DFT (r2SCAN) predicts that columbite Nb2CaO6 has an effective mass of electrons of 7.90 m0.
r2SCAN+U+rVV10 gives OsFe2Br8 (C2/m, #12) an effective mass of electrons of 5.70 m0.